First-principles data

LAK on r2SCAN geometries gives an O atom (of a hydroxyl; neighbours In at 2.14 Å (which has 5 O), In at 2.16 Å (5 O), Zn at 2.26 Å (5 O); H at 0.984 Å; 0.98 Å from the defect) at interstitial H (charge +1; as a hydroxyl; nearest metals In at 2.6 Å, Zn at 2.6 Å, Ga at 2.7 Å, In at 2.8 Å and Zn at 2.8 Å) in low-density a-InGaZnO4 (ρ = 5.24 g/cm³) (remark: such values missed their lab check; a learned potential made the glass) a ¹⁷O C_Q of -5.25 MHz and an asymmetry parameter η of the electric field gradient tensor of 0.69.
rev-vdW-DF2 gives SiH3 on Ru(10-11) (remark: some starts fell apart, so it may be short-lived) a minimum bond length from adsorbed-species silicon to surface ruthenium of 2.35 Å, a minimum bond length from adsorbed-species hydrogen to surface ruthenium of 1.73 Å and a longest Si-H bond length in the adsorbate of 1.76 Å.
r2SCAN+rVV10 predicts that rock-salt AlN with 12.5% Zr substitution and 4.17% compensating cation vacancies (both per cation site) (fully relaxed, single Al40Zr6N48 SQS) has an average Bader charge of Al of 2.53 e, an average Bader charge of Zr of 2.37 e and an average Bader charge of N of -2.41 e.
RPBE//rev-vdW-DF2 predicts that an adsorbed Br atom on the Si-terminated HfSi(210) surface (b < c < a) (remark: the same calculation in rev-vdW-DF2 missed its lab check on binding energies) has a G_ads (harmonic), 10 Pa, 200 °C of -2.12 eV, a G_ads (harmonic), 10 Pa, 300 °C of -1.92 eV and a G_ads (harmonic), 10 Pa, 400 °C of -1.72 eV.
ωB97M-V//r2SCAN+rVV10 gives the reaction NH3(g) → NH2* + H* (dissociative adsorption) at neighbouring atoms of two dimers in one row (bare Si and bare Si) on otherwise H-terminated Si(001)-(2×1) (2.36 nm² surface cell) (remark: r2SCAN+rVV10 missed its lab check on barriers) a forward reaction barrier from the adsorbed state of 0.62 eV, an apparent activation energy (TS relative to the separated reactants) of -1.03 eV and a reverse barrier of 1.86 eV.
DFT (r2SCAN) predicts that a Mo vacancy in a stack of amorphous Al2O3 between Mo(110) electrodes with 6.2 more O per nm² (interface 1, electrode-side interfacial plane, coordination 6 Mo + 3 O, 8.9×10^13 cm^-2) (remark: one site in one model; not checked against measurements) has a formation energy at the electrode's Fermi level (against bcc Mo) of 1.34 eV.
PBEsol on r2SCAN+rVV10 geometries gives Mg-for-Al substitution at the (10-10) 180° domain wall of wurtzite-structure AlN (zigzag IDB*, ε_xx = ε_yy = +2% with z along the polar axis, charge q = -1, 1 defect per 93 Å² of domain wall, wall displaced as a flat plane) (remark: not checked against measurements) a total barrier to moving the same area of domain wall with no defect present of 2.288 eV.
r2SCAN ΔSCF on r2SCAN+rVV10 geometries predicts that a C atom (in C2H6Si; bonded to 3 H and Si; one of 2 alike) of reacted SiMe3Cl (split into C2H6Si (on Ru), CH3 (on Ru) and Cl (on Al and Ru)) on pristine RuAl(110) (surface concentration Γ = 1.00 nm⁻²) (remark: not checked against measurements; other products may be lower) has a ΔBE(C 1s) vs. C bonded to 3 H and Si in Me3SiCl(g) after adding Φ of the adsorbate-free surface of -1.92 eV, an initial-state part of the C 1s shift (relative to C bonded to 3 H and Si in gaseous SiMe3Cl, after adding the adsorbate-free surface's work function) of 0.32 eV and a final-state (screening) part of the C 1s shift (relative to C bonded to 3 H and Si in gaseous SiMe3Cl, after adding the adsorbate-free surface's work function) of -2.24 eV.
ωB97M-V//ωB97X-D3(BJ) predicts that the gas-phase dissociative ionization e⁻ + SiH3(iBu) → SiH2(iBu) + H⁺ + 2 e⁻ (remark: not checked against measurements) has a thermochemical threshold at 0 K of 17.40 eV.
r2SCAN+rVV10 gives Te on S's site in free-standing monolayer GaS (remark: such values missed their lab check) a (+/0) defect level above the top of the valence band of -0.33 eV, a (+/0) defect level below the bottom of the conduction band of 3.14 eV, a defect level ε(+1/0) with respect to the vacuum level of -6.82 eV, a (0/2-) defect level above the top of the valence band of 3.55 eV, a (0/2-) defect level below the bottom of the conduction band of -0.74 eV and a defect level ε(0/-2) with respect to the vacuum level of -2.94 eV.
optB88-vdW//rev-vdW-DF2 predicts that HCN* on the N-terminated ε-TaN(10-11) surface (remark: the same calculation in rev-vdW-DF2 missed its lab check) has an energy of adsorption (negative = exothermic) of -3.25 eV and an E_form (ref. CH4(g), NH3(g), H2(g)) of -0.15 eV.
ωB97M(2)//PBE0-D3(BJ) predicts that the gas-phase reaction ZrCp(NMe2)3 + H2O → Zr(NMe2)3(OH) + CpH (remark: not checked against measurements; the barrier from the reactants' complex may be much higher) has a single-step enthalpy barrier at 298 K from separated reactants of 82.9 kJ mol⁻¹.
rev-vdW-DF2 gives the TS for inward diffusion of O at Si-terminated NiSi2(111) (3 O adatoms per cell (5.9 per nm²), the least tightly bound one between its lowest-energy adsorbed and absorbed (up to 2.58 Å deep) states, the rest staying on the surface) (remark: the layer reconstructs the surface, and other reconstructions may be lower; rough, as the saddle is mainly a motion of other atoms; the saddle leads to a state with a displaced host atom) an O vib. freq. (fixed host, lower of 2 modes ⊥ to path) of 281 cm-1 and an O local vibrational mode (LVM) frequency, higher of two normal to the migration path, host frozen of 508 cm-1.
TASK on r2SCAN geometries predicts that monoclinic β-Ga2O3 (C2/m) with 2.5% of the Ga atoms replaced by In (9.5×10²⁰ cm⁻³) (neutral impurity under periodic boundary conditions, site surrounded by 6 O, cell held at the undoped r2SCAN lattice, without spin-orbit coupling) (remark: the same calculation in HSE06 missed its lab check) has a theoretical Δ(E_C − E_V) on doping for the host-like band edges of 0.014 eV.
r2SCAN + defect scattering theory gives Sn on Mo's site in MoSi2 (space group I4/mmm) (remark: not checked against measurements; only the initial slope, as a whole at.% may add far less; may not be converged with the cell's size) a direction-averaged residual resistivity per atomic percent in the dilute limit of 339 μΩ cm per at.%, a Δρ_0,a/c in the dilute limit of 445 μΩ cm per at.% and a dilute-limit defect resistivity per at.% for current along c of 127 μΩ cm per at.%.
r2SCAN+rVV10 gives monoclinic (P21/c) Hf0.5Zr0.5O2 with Sr on 6.25% of the cation sites and compensating vacancies on 3.12% of the O sites (clamped to the polar phase's (111) plane at 0% biaxial strain, in its own lowest orientation, one quasi-random Hf15Zr15Sr2O62 cell) (remark: not checked against measurements; the monoclinic phase is strongly distorted) a theoretical band gap E_g (counting any defect levels) of 4.10 eV.
rev-vdW-DF2 with HSE06 band edges predicts that a molybdenum interstitial defect (Mo_i) in ScAl7N8 (space group Cm) (ordered structure, atoms exchanged with the bulk elements) (remark: a lower state may be missing; not checked against measurements) has a formation energy (E_F = E_g/2) of 7.30 eV and a most stable charge state with the Fermi level at midgap of 1 e.
HSE06 on r2SCAN geometries gives a Zn atom (neighbours O at 1.84, 1.87 and 1.91 Å; nearest metal Zn at 3.02 Å; 3.52 Å from the defect) at interstitial H (charge +1; as a hydroxyl; nearest metals Zn at 2.3 Å, Zn at 2.5 Å, In at 2.6 Å, Zn at 2.9 Å and In at 2.9 Å) in amorphous In-Zn oxide (In:Zn = 1:1) (remark: such values missed their lab check; a learned potential made the glass) a C_Q (e²qQ/h) of ⁶⁷Zn of 52.9 MHz and an asymmetry parameter η of the electric field gradient tensor of 0.45.
rev-vdW-DF2 gives 3-atom Au cluster supported on α-cristobalite SiO2(101) with a single-silanol density of 4.9 nm⁻² (lowest-energy structure found, unreacted with the surface) (remark: the same calculation in r2SCAN+rVV10 missed its lab check) a cluster binding energy per atom vs. separated adatoms on the surface (positive = bound) of 1.25 eV, an E_form per atom (vs. bulk metal) of 1.76 eV and an E_b = (E_slab + n E_atom − E_cluster/slab)/n of 1.61 eV.
PBEsol on r2SCAN+rVV10 geometries gives (0001)-oriented WZ AlN between two shorted SrIrO3(001) electrodes terminated by SrO planes (cubic-phase perovskite SrIrO3 strained onto a film of 8 cation planes, atomically abrupt contacts, single-domain state) (remark: the same calculation in HSE06 missed its lab check; an electrode reconstructed; carriers spilled into the film in r2SCAN+rVV10, so barriers and fields reflect a pinned band edge, not the interface) an electron barrier height for polarization directed away from the interface of 4.34 eV, an electron SBH at the interface on the head side of the polarization vector of 1.59 eV, a hole barrier height for polarization directed away from the interface of -0.22 eV and a hole Schottky barrier height with polarization pointing toward the interface of 2.53 eV.
ωB97M-V//ωB97X-D3(BJ) gives the gas-phase dissociative ionization e⁻ + GeH3(OSiMe3) → GeH2(OSiMe3)⁺ + H + 2 e⁻ (remark: not checked against measurements) a thermochemical threshold at 0 K of 10.48 eV.
transition-state theory on r2SCAN+rVV10 gives one Xe atom in organosilicate glass (SiCOH) with 25% of its bridges as Si-CH2-Si (Si32C16O48H32 model) (remark: not checked against measurements; the glass is a bond-switching model; uncertain by an order of magnitude or more; a real film may be far more permeable) a dilute-gas permeability at 200 °C (log10 of the value in mol/(m s Pa), median of 5 cells) of -29.4 and a dilute-gas permeability at 400 °C (log10 of the value in mol/(m s Pa), median of 5 cells) of -24.9.
rev-vdW-DF2 on r2SCAN+rVV10 geometries predicts that the reaction Si-N + NH3 → Si-NH2 + H-N of one molecule with one Si-N bond in hydrogenated amorphous silicon carbonitride (SiCN:H) with 21% H (modelled as Si46N32C26H28) (at one 1.81 Å bond picked as typical, with the attacked Si bonded to 3 N and 1 C, and the leaving N to 3 Si at angles of 113° and 121° to the bond) (remark: barely checked against measurements; the glass is a bond-switching model; other bonds change too; this glass's gap and easiest reactions may be those of defects; probably about 0.2 eV too low, to judge by coupled cluster on molecules; the search may have missed a lower form) has a saddle-point energy (isolated molecule + pristine glass taken as zero) of 2.46 eV and a barrier height from the molecule's lowest-energy configuration adjacent to the bond of 2.06 eV.
ωB97M-V/SMD//B3LYP-D4 with 12 explicit outer waters gives [Ru(C5H7O2)(OH)(H2O)3]+ in water (octahedral, doublet, ligand bound by 2 carbonyl O; ligand, in any protonation state: acetylacetonate) a total IAO charge of the explicit outer hydration shell of 0.23 e.
BEEF-vdW + harmonic transition-state theory on rescaled rev-vdW-DF2 geometries and vibrations gives hydrogen ingress at the Al/Ir-terminated (110) face of IrAl (the most weakly bound atom of an adsorbed layer of 9.8 H atoms/nm² (5 per cell), with the others left on the surface, from its most stable site on the surface to that up to 2.15 Å deep, no tunneling) (remark: not checked against measurements; the saddle leads to a state with another adatom moved) a common logarithm of the first-order rate constant (s⁻¹) at 200 °C of -1.7, a common logarithm of the first-order rate constant (s⁻¹) at 300 °C of 0.9 and a common logarithm of the first-order rate constant (s⁻¹) at 400 °C of 2.7.
r2SCAN+rVV10 with PBEsol's Born charges and ε∞ predicts that rutile TiO2 with 2 Al for Ti and 1 O vacancy in 8 formula units (lowest arrangement found, (101) film clamped to the lattice of MoO2, space group P1, the ideal rutile cell's axes, single domain at 0 K and fixed strain) (remark: this method missed its lab check; the cell is polar, so this may be a frozen ferroelectric's response; undoped rutile TiO2 comes out much too soft) has an average static dielectric constant of 60.4, a static dielectric constant ε_s normal to the film plane of 66.8, a static relative permittivity along the a axis of 35.9, a b-axis static k value of 41.8 and a static k value in the c direction of 103.
RPBE on r2SCAN geometries predicts that slip by [100] on (001) in PtAl2 (space group Fm-3m) (between atomic planes 1.48 Å apart) (remark: not checked against measurements) has a γ_us (normal relaxation only) of 1128 mJ/m².
r2SCAN on r2SCAN+rVV10 geometries predicts that a C atom (bonded to H and 2 C) of gaseous (hexafluoroacetylacetonato)(vinyltrimethylsilane)copper (Cu(hfac)(vtms)) (isolated-molecule calculation) has an initial-state Bader charge of C (no core hole) of 0.01 e and a Bader charge of C with the core hole (hole charge included) of -1.24 e.
r2SCAN with HSE06 band edges gives a silicon substitutional on oxygen (Si_O) in ferroelectric orthorhombic hafnium oxide (substitutional site 4a, first coordination shell 3 × Hf and 1 × O, average site-to-neighbour distance 2.21 Å) a ZPL for capture of a valence-band hole (initial charge state +2) of 3.05 eV, a Franck–Condon shift for hole capture at charge +2 of 0.98 eV, a mean phonon energy ħω for hole capture at q = +2 of 62 meV, a classical NMP hole-capture barrier (initial charge state +2) of 1.08 eV and a luminescence band width at 300 K for capture of a hole by the defect with charge +2 of 0.64 eV.
DFT (r2SCAN) gives an extra Ru atom in amorphous Cu50Ta50 (relaxed from the largest voids, mean over sites) (remark: not checked against measurements; a learned potential made the glass) a solution energy with bulk ruthenium as the reference state of 0.09 eV.
B2GP-PLYP-D3(BJ)//ωB97X-D3(BJ) predicts that gaseous W(OMe)3⁻ (triplet, anion of: trimethoxotungsten) (remark: spin-contaminated) has a ΔE_elec(singlet − triplet) of 0.43 eV.
hybrid DFT (HSE06) predicts that a ruthenium substitutional on silicon (Ru_Si) in 4H-silicon carbide (space group P63mc) (lowest formation energy configuration for each q) (remark: not checked against measurements) has a (+/0) defect level above the top of the valence band of 0.70 eV, a pressure dependence of the (+1/0) level above E_V, d(E_T − E_V)/dP of 5 meV/GPa and a pressure dependence of the (+1/0) level depth below E_C, d(E_C − E_T)/dP of -2 meV/GPa.